We ran r²SCAN on the Si-O pair (Si on Al's site and O off-centre on a vacant Ni site) in NiAl (Pm-3m) (CsCl type structure, 108-site supercell, 4.56 Å apart, on lattice sites 4.75 Å apart, sharing no host neighbours, O beside 4 Al and 1 Ni) and found that its shortest oxygen-aluminum distance is 1.96 angstrom and its offset Δr(O) from the lattice site is 1.17 angstrom.